Computed values

Task: estimate the DFT (r2SCAN) result for HgNi₂Zr₂ (P4/mbm).
Answer: bulk modulus 144 GPa

Q: What does HSE06+D3 give for LiSbS (P4/nmm)?
A: The calculated band gap is 0.0 eV.

Q: What does DFT (r2SCAN) give for V₃GaZn₂O₁₁ (P1̄)?
A: The shear modulus is 42 GPa and the Young's modulus is 114 GPa.

Q: What does DFT (r2SCAN) give for 211 MAX phase AlTi₂C?
A: The elongation of the equilibrium shape is 1.09, the flatness of the equilibrium shape is 1, the share of the equilibrium shape on its main form of face is 41.8 %, the mean surface energy of the equilibrium shape is 2.20 J/m², the formation energy of a 5 nm particle is -0.546 eV per atom and the sphericity of the equilibrium shape is 0.93.

Q: What does r²SCAN+rVV10 give for La2GaGe2 (Immm)?
A: The energy of formation is -0.8 eV per atom.

Task: estimate the DFT (PBEsol) result for Pd9Si2 (Pnma).
Answer: shear modulus 46 GPa and Young's modulus 127 GPa

Task: estimate the DFT (PBEsol) result for the SnLa₂Sb(101) surface (Cmcm).
Answer: work function 3.5 eV

Q: What does DFT (r2SCAN) give for AgLaNaSi₃ (Fmmm)?
A: The energy of formation is -0.4 eV per atom.